- a free-standing (001) film of 6 cation layers cut from polar orthorhombic (Pca21) ZrO2, polar axis c, 1×2 cell, with 2 × (OH⁻ added on the positive face and H⁺ added on the negative face) per 53 Å² cell: HSE06 on r²SCAN+rVV10 geometries (remark: not checked against measurements) E_surf (mean of both faces, relative to the crystal and free H2O at 0 K) 1.1 J m⁻², energy measured from the monoclinic (P21/c) bulk and a reservoir of free H2O at 0 K 364.0 meV per cation, total energy of the corresponding bulk phase relative to the bulk m-phase (P21/c) 62.7 meV per cation
- isolated slab with 3 metal-atom layers built from bulk P21/c HfO2 in the (-111) orientation, H2O uptake: 4 per 44 Å² per face: PBEsol on r²SCAN+rVV10 geometries (remark: the same calculation in r2SCAN+rVV10 missed its lab check) E_surf (mean of both faces, relative to the crystal and free H2O at 0 K) -0.5 J m⁻², reaction energy per H2O taken up by the bare film (negative if exothermic) -1.154 eV
- isolated slab with 3 metal-atom layers built from bulk P21/c Hf0.5Zr0.5O2 in the (010) orientation, Hf and Zr alternating from plane to plane, clean and uncapped: HSE06 on r²SCAN+rVV10 geometries (remark: not checked against measurements; it may have no barrier to the lower form; only metastable) E_surf (mean of both faces) 2.0 J m⁻², energy above the bulk monoclinic (P21/c) polymorph 1101.2 meV per cation, unsigned vacuum potential jump ΔV_vac between opposite faces 0.33 eV
- unsupported 8-cation-layer slab model of the brookite TiO2 (100) surface, indices defined for lattice constants 9.2, 5.4, 5.1 Å, nothing adsorbed: LDA on r²SCAN+rVV10 geometries (remark: not checked against measurements) E_surf (mean of both faces) 1.2 J m⁻², unsigned vacuum potential jump ΔV_vac between opposite faces 0.02 eV